Task: estimate the r2SCAN+rVV10 with HSE06 band edges result for a film of BiI3(01-12) on InP(111)B.
Answer: valence band offset E_v(BiI3) − E_v(InP) -0.985 eV and conduction band offset E_c(BiI3) − E_c(InP) -0.366 eV

Task: estimate the r2SCAN+rVV10 result for the Ta2C(0001)/Ru(0001) interface.
Answer: work of separation (WoS) 6.16 J/m^2, minimum atom–atom distance between film and substrate 2.52 Å and contact potential difference -0.0911 eV

Q: What does r2SCAN with HSE06 band edges give for ReRh on amorphous Al2O3 (remark: a learned potential made the glass; doubtful)?
A: The hole barrier height is 3.74 eV.

Task: estimate the r2SCAN+rVV10 with HSE06 band edges result for a film of SnS(100) on HgCdTe2(100) [zincblende (110)].
Answer: valence band offset E_v(SnS) − E_v(HgCdTe2) 0.184 eV and conduction band offset E_c(SnS) − E_c(HgCdTe2) 0.980 eV

Task: estimate the r2SCAN+rVV10 with HSE06 band edges result for monolayer MgBr2 stacked on monolayer PtS2.
Answer: conduction band offset E_c(MgBr2) − E_c(PtS2) 2.12 eV

Q: What does r2SCAN+rVV10 give for monolayer GeS stacked on monolayer ZrS3?
A: The binding energy between the layers is 16.6 meV Å⁻², the interfacial distance is 3.29 Å and the interface dipole is 0.0526 eV.

Q: What does r2SCAN+rVV10 with HSE06 band edges give for the HgIn(01-12)/MgCO3(10-14) interface (remark: this method failed a lab check: a barrier's change between two metals on one substrate)?
A: The electron barrier height is 2.30 eV and the hole barrier height is 4.85 eV.

Q: What does r2SCAN+rVV10 give for the Cu3Al(021)/SrIn2P2(0001) interface (remark: this method failed a lab check: work of separation)?
A: The work of separation (WoS) is 2.02 J/m^2.

Task: estimate the r2SCAN+rVV10 with HSE06 band edges result for the MnAl(201)/Na2Se(110) interface (remark: this method failed a lab check: a barrier's change between two metals on one substrate).
Answer: electron barrier height 0.125 eV and hole barrier height 2.82 eV

Task: estimate the HSE06 with r2SCAN's spin-orbit shift result for monolayer CdI2 stacked on monolayer HfS2.
Answer: theoretical band gap E_g of HfS2 2.01 eV and theoretical band gap E_g of CdI2 3.12 eV

Task: estimate the r2SCAN result for a Rh2Ge contact on SiGe(001).
Answer: energy per unit interface area -0.142 J/m^2

Q: What does r2SCAN+rVV10 with HSE06 band edges give for Pd(111) on TiO2-terminated SrTiO3(001) (cubic perovskite structure)?
A: The electron barrier height is 0.856 eV.